DFT results

Formula  Space group  Theory  v$_{t}$ (polycrystal) [km s⁻¹]  θ$_{D}$ from elastic constants [K]
monoclinic VW$_{2}$Si$_{4}$Ge$_{2}$  Cm  MACE-MPA-0 (machine-learned potential)  4.130  565.8
monoclinic SnGeSi$_{2}$O$_{8}$  Pm  SevenNet-0 (machine-learned potential)  4.917  768.5
monoclinic Sc$_{6}$AlInN$_{8}$  P2  PET-OMAD-S (machine-learned potential)  5.279  782.3
monoclinic Zn$_{8}$Se$_{2}$Te$_{5}$S  Pm  Stillinger-Weber (force field)  2.377  268.2